Within DFT-HSE06, the Ga-S pair ($\mathrm{Ga_{Si}}$–$\mathrm{S_{O}}$) in alpha-quartz SiO$_{2}$ (charge +2, spin 1/2, about C1 symmetry, nucleus: O with 1 S at 1.58 Å and 1 Si at 1.74 Å, 1.58 Å from the atom with the most spin) is found to have a net p spin on the atom (in its PAW sphere) of 0.143 electrons.

a bilayer of SnSSe (S-Sn-Se from the bottom) on SnSSe (Se-Sn-S from the bottom) with its upper layer shifted 5/12 of the cell's long diagonal from AcB BcA stacking (sites lettered from the bottom, anions in capitals, AcB CaB is at 1/3) was studied in r2SCAN+rVV10 (remark: not checked against measurements), where its energy relative to AcB CaB stacking equals 10.95 meV per unit cell, its interlayer spacing between the facing atomic planes equals 3.084 Å and its electrostatic potential step (vacuum above minus below) equals -12.0 mV.

Within DFT-r2SCAN, an O atom (bonded to 2 Ga and 1 Zn; 3.35 Å from the defect) at an O vacancy (charge +2; the missing O was bonded to 2 Ga and 1 Zn; nearest metals Ga at 1.9 Å, Ga at 2.1 Å, Zn at 2.5 Å, Ga at 3.4 Å and Ga at 3.5 Å) in amorphous oxide of Ga and Zn in the atomic ratio 2:1 (remark: not checked against measurements; a learned potential made the glass; without the cell's charged background, about 0.2 eV higher per unit of positive charge; with the core hole its sign may differ) is found to have an initial-state O 1s binding-energy shift (relative to its element's mean in the defect-free film) of 0.08 eV and an initial-state O 1s binding-energy shift (relative to the same atom without the defect) of 0.08 eV.

Within B3LYP-D4/C-PCM, the first intermediate in the aqueous cleavage of the Sc-O bond of Sc(OH)2(H2O)-OSi(OH)3 (a cluster model of a silicate of Sc) by F⁻ (3 further explicit waters, etchant at 1 mol/L, a path on which the metal first binds the new group; at this point: with the bond whole and a new group other than water on the metal) is found to have a Sc-O distance (bond to the leaving group) of 2.099 Å, a Sc-F distance (new bond) of 1.977 Å and an angle between the new bond and the bond to the leaving group of 164 degrees.

Within HISS, the Al-P pair ($\mathrm{Al_{Ga}}$–$\mathrm{P_{N}}$) in gallium nitride GaN (total magnetization (μB): 1 for q = +1, 0 for q = 0) (remark: the pair isn't bound at some charges) is found to have a mass-weighted displacement ΔQ between the charge states (+1/0) of 1.41 amu^½ Å and a largest displacement of an atom between the charge states (+1/0) of 0.10 Å.

Within PBE0-D3(BJ)/SMD//B3LYP-D4, the aqueous cleavage of the Si-C bond of SiF3-C≡CH (a cluster model of a low-k film, as made or after a plasma) by water (associative mechanism, in pure water, 3 extra water molecules treated explicitly) (remark: this method missed its lab check) is found to have a Gibbs energy of the reactant complex relative to the separated reactants (25 °C) of 20.5 kJ/mol, a Gibbs energy of the first intermediate relative to the separated reactants (adduct, 25 °C) of 3.0 kJ/mol, a Gibbs energy of the second intermediate relative to the separated reactants (adduct, 25 °C) of -3.1 kJ/mol, a Gibbs energy of the third transition state relative to the separated reactants (Si-C breaks and 2 H transfers, 25 °C) of 70.2 kJ/mol and a Gibbs energy of the product complex relative to the separated reactants (25 °C) of -42.8 kJ/mol.

Within transition-state theory with Eckart tunneling on PW6B95-D3(BJ)//ωB97X-D3(BJ), the gas-phase silylation Rh(acac)(cod) + SiH$_{2}$Cl$_{2}$ → Rh(SiHCl$_{2}$)(cod) + Hacac (Hacac: acetylacetone (enol), acac: acetylacetonate, cod: 1,5-cyclooctadiene) (remark: not checked against measurements) is found to have a log10 of the rate constant in cm³ molecule⁻¹ s⁻¹ (100 °C, high-pressure limit) of -24.7, a log10 of the rate constant in cm³ molecule⁻¹ s⁻¹ (200 °C, high-pressure limit) of -22.6, a log10 of the rate constant in cm³ molecule⁻¹ s⁻¹ (300 °C, high-pressure limit) of -21.2 and a log10 of the rate constant in cm³ molecule⁻¹ s⁻¹ (400 °C, high-pressure limit) of -20.2.

a single Cl atom adsorbed on monolayer 1T-PtSe$_{2}$ was studied in transition-state theory on PBEsol with r2SCAN+rVV10's prefactor (remark: the same calculation in r2SCAN+rVV10 missed its lab check on barriers), where its rate per path of hopping in the easiest direction (25 °C) equals 1.8e+09 s⁻¹, its rate per path of hopping in the easiest direction (100 °C) equals 7.6e+09 s⁻¹, its rate per path of hopping in the easiest direction (250 °C) equals 3.9e+10 s⁻¹ and its rate per path of hopping in the easiest direction (400 °C) equals 9.7e+10 s⁻¹.

A C atom (in C4H12N2Zr; bonded to 3 H and N; one of 4 alike) of the adsorbed product of the step O-H* + O-Zr(NMe2)3* → (O)2Zr(NMe2)2* + HNMe2 (earlier: Zr(NMe2)4 binds at O-H and loses NMe2 as HNMe2) on hydroxylated hexagonal La2O3(0001), with 10.0 OH per nm² (coverage 0.83 per nm²) was studied in r2SCAN+rVV10 (remark: one of several forms of this termination; the surface is metastable, as it has a lower form; the product may have lower forms), where its shortest bond length C-H equals 1.10 Å, its longest bond length C-H equals 1.11 Å, its bond length C-N equals 1.45 Å and its height above the adsorbate-free surface's top heavy atom equals 2.5 Å.

gaseous EtCOMe (name: 2-butanone) was studied in binary-encounter-Bethe (BEB) theory on G0W0 levels//ωB97X-D3(BJ) (remark: this method missed its lab check), where its peak total electron-impact ionization cross section equals 12.3 Å².

Within LAK on r2SCAN geometries, an H atom (neighbours Ga at 1.55 Å (which has 3 O), Zn at 1.89 Å (3 O); nearest O at 2.32 and 2.70 Å; H at 2.15 Å) at an O vacancy holding two H (charge 0; as two H on metals; the missing O was bonded to 2 Ga and 1 Zn; nearest metals Zn at 1.7 Å, Ga at 2.3 Å, Ga at 2.3 Å, Zn at 3.4 Å and Ga at 3.4 Å) in amorphous Ga-Zn oxide (Ga:Zn = 1:2) (remark: such values missed their lab check, which had only other elements; a learned potential made the glass) is found to have a quadrupole coupling C_Q of ²H of 0.084 MHz and a field-gradient asymmetry η of 0.27.

the transition state of the gas-phase reaction CoCp2 + SiF(OSiH3)3 → CoCpF + Si(OSiH3)3(cyclo[CHCHCHCHCH]) (doublet path; second reactant: a molecular model of a fluoride; surface modeled: silica) was studied in ωB97X-D3(BJ) (remark: spin-contaminated), where its Si-C distance (forming bond) equals 2.29 Å and its Si-C Mayer bond order (forming bond) equals 0.50.

One CH4 molecule in GeSe$_{2}$ glass (guest stationary in the most stable position of one cell, its centre 3.27 Å from the nearest atom of the empty glass, nearest guest–host pair H–Se at 2.88 Å) was studied in r2SCAN+rVV10 (remark: a learned potential made the glass), where its harmonic wavenumber of the guest with the glass held still (highest mode) equals 3130 cm-1, its harmonic wavenumber of the guest with the glass held still (2nd highest mode) equals 3120 cm-1, its harmonic wavenumber of the guest with the glass held still (3rd highest mode) equals 3110 cm-1, its harmonic wavenumber of the guest with the glass held still (4th highest mode) equals 2990 cm-1, its harmonic wavenumber of the guest with the glass held still (5th highest mode) equals 1530 cm-1 and its harmonic wavenumber of the guest with the glass held still (6th highest mode) equals 1530 cm-1.

Within PBEsol on rescaled r2SCAN geometries, O trapped at a vacancy of P in molybdenum phosphide MoP (space group P$\bar{6}$m2, No. 187) (nearest neighbors of O: 3 Mo) (remark: not checked against measurements) is found to have a binding energy of interstitial O to the vacancy (positive if they attract, without zero-point energy) of 2.69 eV and a binding energy of interstitial O to the vacancy (positive if they attract, with zero-point energy from r2SCAN) of 2.71 eV.

Within rev-vdW-DF2, the band of the antisymmetric N-C stretch of CH3 bonded to N (mixed with the rock of CH3 bonded to N; one mode per cell) at the reacting site after the step SiMe3(NMe2) → SiMe3* + NMe2* on adsorbate-free Mo(110) (cell covering 1.1 square nanometres) (remark: the product may have lower forms) is found to have a mean length of the stretching bonds of 1.473 Å.

Within r2SCAN-D4//ωB97X-D3(BJ), the product complex of the gas-phase abstraction Mo(PhMe)2 + OH → Mo(cyclo[C(CH2)CHCHCHCHCH])(PhMe) + H2O (doublet state) (remark: not checked against measurements) is found to have an enthalpy at 298 K relative to the separated reactants of -161.4 kJ/mol.

An O atom (bonded to 2 In and 2 Ga; 3.87 Å from the defect) at interstitial H (charge +1; as a hydroxyl; nearest metals Ga at 2.4 Å, In at 2.5 Å, In at 2.8 Å, In at 2.9 Å and In at 3.0 Å) in amorphous In-Ga-Zn oxide (In:Ga:Zn = 3:2:1) was studied in DFT-r2SCAN (remark: such values missed their lab check; a learned potential made the glass; the sign means little, as η is near 1), where its quadrupole coupling C_Q of ¹⁷O equals 3.35 MHz and its field-gradient asymmetry η equals 0.94.

Within PBEsol on HSE06 geometries, a W-for-Al substitution in aluminum nitride AlN (charge +2, spin 1/2, about Cs symmetry, nucleus: Al with 4 N at 1.85 to 1.94 Å, 3.21 Å from the atom with the most spin, mean of 2 alike) (remark: the isotropic part lacks core polarization) is found to have an isotropic ²⁷Al hyperfine coupling a of 26.9 MHz and an axial ²⁷Al hyperfine coupling b (A∥ = a + 2b) of 2.31 MHz.

Within ωB97X-D3(BJ), gaseous PtH(CH2CHCH2)2(GeH3) is found to have a dipole moment of 3.31 D.

Within rev-vdW-DF2//r2SCAN+rVV10, the etch step *OH + *OH → *O + H2O(g) (H2O forming from OH and a neighbouring OH; once the site has reacted with 2 HF) on clean ($\bar{1}$11) facet of m-HfO$_{2}$ (simulation cell with a 1.31 nm² cross-section parallel to the surface) (remark: not checked against measurements; other bonds change too; the initial surface may have a lower form; the reference surface relaxed to a lower form) is found to have a reaction energy (to the separated products) of 2.82 eV and a reaction energy (to the separated products, at the best site found) of 1.35 eV.

The recoil ejection of Ru from the surface of initially bare Ru(0001), then modified (added O: 5.3 per nm²) (kick along the outward normal to the Ru atom, which has 9 Ru-Ru and 2 Ru-O bonds to the surface and lies 1.21 Å below the highest atom, 0.76 nm² cell at 0 K) was studied in DFT-r2SCAN, where its mean length of its Ru-Ru bonds to the surface (before the kick) equals 2.70 Å, its mean length of its Ru-O bonds to the surface (before the kick) equals 2.03 Å, its Bader charge of the kicked Ru (before the kick) equals 0.44 e, its mean Bader charge of the O bonded to it (before the kick) equals -0.82 e and its mean Bader charge of the Ru bonded to it (before the kick) equals 0.17 e.

Within DFT-r2SCAN, In on Ga's site next to interstitial O in β-Ga2O3 (space group C2/m) (in its lowest form at each charge) (remark: not checked against measurements) is found to have a lowest principal value of the elastic dipole (positive if it expands the crystal) (charge -2, Fermi level at the valence band top) of 6.7 eV, a middle principal value of the elastic dipole (positive if it expands the crystal) (charge -2, Fermi level at the valence band top) of 23.2 eV and a highest principal value of the elastic dipole (positive if it expands the crystal) (charge -2, Fermi level at the valence band top) of 26.7 eV.

An O atom (neighbours Ga at 1.84 Å (which has 4 O), Zn at 2.01 Å (4 O), Zn at 2.07 Å (4 O), In at 2.21 Å (6 O)) in amorphous In-Ga-Zn oxide (In:Ga:Zn = 2:1:2) (defect-free, quenched sample 6, 1 eV broadening, energy scale calibrated to ZnO's measured peak) was studied in r2SCAN with a full core hole (remark: not checked against measurements; a learned potential made the glass), where its peak cross-section of the O K-edge absorption (1st of 2 peaks) equals 1.35 Mb and its peak cross-section of the O K-edge absorption (2nd of 2 peaks) equals 1.00 Mb.

a shorted capacitor of polar (Pca21) HfO2 (001) between C-ended TaC(111) electrodes (8 cation planes thick, rock-salt TaC strained to fit the film, single domain, polarization counted from cubic fluorite) was studied in PBEsol on r2SCAN+rVV10 geometries (remark: not checked against measurements; an electrode reconstructed; an interface reacted), where its out-of-plane electric field in the film (negative if it opposes the polarization) equals 4.8 MV/cm.